DFT results

With DFT-r2SCAN, we obtain for CdTe:Cu (F-43m, N_Cu = 9.0×10²⁰ cm⁻³, 6.25% of Cd sites) (periodic array of neutral dopants, at the undoped r2SCAN+rVV10 lattice, site symmetry -43m) (remark: not checked against measurements) a mean nearest-neighbor distance of Cu of 2.598 Å, a displacement of Cu from the lattice site of 0.00 Å and a mean nearest-neighbor distance of the replaced atom in the undoped host of 2.822 Å.